TiN(100) (bare) versus OH-terminated a-SiO2 at 4.1 per nm², initial uptake of MoOF4 after the inhibitor bis(dimethylamino)dimethylsilane (100 Pa; a layer with a one-molecule gap in each cell wherever it stays), gas-phase precursor at a pressure of 10 Pa
functional: transition-state theory on optB88-vdW//r2SCAN+rVV10 (no better than guessing on published processes)
remark: r2SCAN+rVV10 missed its lab check on sticking probabilities; first steps on ideal surfaces, not a film's selectivity; one patch of a glass that a learned potential made; the slab has a lower form; this approach missed its lab check on selectivity
log₁₀(r(TiN(100))/r(SiO2)), T = 250 °C: 4.5